DFT results

Formula & System & Theory & Remark & N$_{contacts}$/A for Hf(film)–Ti(electrode) [per nm²] & d$_{min}$(Hf_film–Ti_electrode) [angstrom] & Mean contact distance d(Hf_film–Ti_electrode) [angstrom] \\
\hline
TiN/o-Hf$_{0.5}$Zr$_{0.5}$O$_2$/TiN stack in short circuit ((001)-oriented Pca2_1 film, Ti-terminated (111) electrodes) & 8 cation planes thick, ordered alloy, rock-salt TiN strained to fit the film, abrupt single-domain model, polarization counted from cubic fluorite, with Hf in place of all the outermost cations at its top interface, polarized toward the top interface, at the interface that the polarization points away from & r2SCAN+rVV10 & not checked against measurements & 12.6 & 2.94 & 3.40 \\